Simulation summary

compound & space group & functional & cell volume per atom [Å³/atom] \\
\hline
MnAu2Sn3 & P-4m2 & DFT (r2SCAN) & 23.3 \\